Simulation summary

rhombohedral Sr8Ir4Fe3Co (space group R3m) by rVV10 → N(E) within ~0.4 eV of E_F 0.857 states/eV per atom, spin polarization ratio near the Fermi energy -22.80 %, largest local spin magnetic moment μ_spin 2.129 Bohr magnetons
rhombohedral SrCaIr3Rh (space group R-3m) by DFT-PBEsol → N(E) within ~0.4 eV of E_F 0.992 states/eV per atom
triclinic Ag2SnGeSi2P6 (space group P1), P1-ordered, unlike-pair fraction 43% by DFT-PBEsol → N(E) within ~0.4 eV of E_F 0.146 states/eV per atom, E − E(P1 order, 71% unlike pairs) -1.705 meV per atom
VPdSi (space group Pnma) by AM05 → N(E) within ~0.4 eV of E_F 0.897 states/eV per atom, spin polarization ratio near the Fermi energy 11.44 %, largest local spin magnetic moment μ_spin 0.294 Bohr magnetons
Ta3Nb2CrC6 (space group P3m1), -3% uniaxial strain along [1-100] by DFT-r2SCAN → N(E) within ~0.4 eV of E_F 0.308 states/eV per atom, spin polarization ratio near the Fermi energy 1.41 %, largest local spin magnetic moment μ_spin 2.131 Bohr magnetons
tetragonal TiRh4Zn2Ge (space group P4/mmm), P4/mmm-ordered, unlike-pair fraction 100% by DFT-HSE06 → N(E) within ~0.4 eV of E_F 0.224 states/eV per atom
orthorhombic Mg2PdO3 (space group Immm), using the Mg2NiO3 cell parameters by DFT-r2SCAN (remark: doubtful: a missing or small moment may come from starting with too little spin, or none) → N(E) within ~0.4 eV of E_F 0.441 states/eV per atom
orthorhombic TiMnV4Mo2 (space group Pmmn), under biaxial strain of -2.4% in the (001) plane by optPBE-vdW → N(E) within ~0.4 eV of E_F 1.088 states/eV per atom
cubic TiFeIrZn (space group F-43m), ↑↑ spin arrangement by DFT-PBEsol → N(E) within ~0.4 eV of E_F 0.891 states/eV per atom, spin polarization ratio near the Fermi energy -56.90 %, largest local spin magnetic moment μ_spin 0.945 Bohr magnetons
WCrSi4C6 (space group P3m1), +1.6% biaxial strain in the (0001) plane by DFT-PBEsol → N(E) within ~0.4 eV of E_F 0.255 states/eV per atom, spin polarization ratio near the Fermi energy 13.97 %, largest local spin magnetic moment μ_spin 1.867 Bohr magnetons, ΔE vs. the undeformed cell 8.305 meV per atom, half-trace of the in-plane stress tensor (compression negative) 7.693 GPa
orthorhombic Sc2NiB4 (space group Ibam) by DFT-r2SCAN → N(E) within ~0.4 eV of E_F 0.425 states/eV per atom
tetragonal Ag5SbO4Se (space group P4/nmm), using the Ag5PO4Se cell parameters by DFT-r2SCAN → N(E) within ~0.4 eV of E_F 0.074 states/eV per atom
Nb2Co3NiSi6 (space group R3m), on the lattice of V2Co3NiSi6 by mBEEF → N(E) within ~0.4 eV of E_F 0.344 states/eV per atom
orthorhombic Mg3Y3Hg3TlIn2 (space group Imm2), under +2.25% shear between [010] and [001] by DFT-HSE06 → N(E) within ~0.4 eV of E_F 0.260 states/eV per atom
CoRh6Au (space group P4/mmm) by DFT-PBEsol (remark: not the ground state) → N(E) within ~0.4 eV of E_F 1.492 states/eV per atom, G_H 122.5 GPa, E_Hill 317.9 GPa, Γ-point frequency of the computational cell's topmost phonon branch 237.7 cm⁻¹, largest local spin magnetic moment μ_spin 1.792 Bohr magnetons, Poisson's ratio (Hill) 0.297
orthorhombic Co6Ga5Ge (space group Cmmm), magnetic moments reversed on every other (001) plane by DFT-r2SCAN → N(E) within ~0.4 eV of E_F 0.341 states/eV per atom, largest local spin magnetic moment μ_spin 0.784 Bohr magnetons
orthorhombic NbPdSi (space group Pnma), under biaxial strain of +2.4% in the (010) plane by optB88-vdW → N(E) within ~0.4 eV of E_F 0.561 states/eV per atom
tetragonal YZr4O10 (space group I4/m), under +3% shear between [110] and [001] by DFT-r2SCAN → N(E) within ~0.4 eV of E_F 0.516 states/eV per atom, ΔE vs. the undeformed cell 2.158 meV per atom, shearing stress 2.017 GPa
Nb6ON5 (space group I4/mmm) by DFT-r2SCAN → N(E) within ~0.4 eV of E_F 0.548 states/eV per atom
Ti3NbSi2 (space group Cmmm) by OFR2 → N(E) within ~0.4 eV of E_F 0.632 states/eV per atom
InAl2NSb2 (space group P3m1), on the lattice of InAl2NAs2 by DFT-HSE06 → N(E) within ~0.4 eV of E_F 0.228 states/eV per atom
orthorhombic PbSi5 (space group Fmm2), -1% axial strain in the [100] direction by DFT-PBEsol → N(E) within ~0.4 eV of E_F 0.152 states/eV per atom, ΔE vs. the undeformed cell 0.768 meV per atom, uniaxial tensile stress (negative in compression) -0.902 GPa
monoclinic V8CrMo3 (space group C2/m), under biaxial strain of +1% in the (100) plane by SCAN+rVV10 → N(E) within ~0.4 eV of E_F 1.157 states/eV per atom
CrPt6Cu (space group I4/mmm) by DFT-PBEsol → N(E) within ~0.4 eV of E_F 1.072 states/eV per atom, spin polarization ratio near the Fermi energy 18.11 %, largest local spin magnetic moment μ_spin 2.409 Bohr magnetons, MAE (positive for easy axis) 0.001 meV per atom, magnetocrystalline anisotropy energy per unit volume (positive values favor an easy axis) 0.006 MJ/m³, orbital moment of the most magnetic element 0.100 Bohr magnetons
cubic MnIrCoAl (space group F-43m) by DFT-PBEsol → N(E) within ~0.4 eV of E_F 0.601 states/eV per atom, spin polarization ratio near the Fermi energy 79.87 %, largest local spin magnetic moment μ_spin 2.895 Bohr magnetons
monoclinic Mn2Ag2AsS6 (space group C2/m), C2/m-ordered, unlike-pair fraction 56% by DFT-r2SCAN → N(E) within ~0.4 eV of E_F 0.275 states/eV per atom, spin polarization ratio near the Fermi energy 93.18 %
Hg6Se5Te (space group P-3m1), on the lattice of Sn6Se5Te by DFT-HSE06 (remark: doubtful) → N(E) within ~0.4 eV of E_F 0.317 states/eV per atom
Y6AgIn5 (space group Cmmm) by DFT-PBEsol → N(E) within ~0.4 eV of E_F 0.661 states/eV per atom
Mn2IrRh2PtAl2 (space group P-4m2), P-4m2 order with 100% unlike pairs by DFT (LDA) → N(E) within ~0.4 eV of E_F 0.457 states/eV per atom, spin polarization ratio near the Fermi energy 38.51 %, largest local spin magnetic moment μ_spin 3.462 Bohr magnetons
Ni2InSn3 (space group P42/mcm) by BEEF-vdW → N(E) within ~0.4 eV of E_F 0.372 states/eV per atom
tetragonal YFeTl5 (space group I4/mmm) by DFT-r2SCAN → N(E) within ~0.4 eV of E_F 0.481 states/eV per atom, G_H 19.80 GPa, E_Hill 52.94 GPa, largest local spin magnetic moment μ_spin 2.957 Bohr magnetons, Poisson's ratio (Hill) 0.337, longitudinal sound speed in the polycrystalline material 2.701 km s⁻¹
trigonal InGa2Sb3As6 (space group P3m1) by r²SCAN+D3(BJ) → N(E) within ~0.4 eV of E_F 0.300 states/eV per atom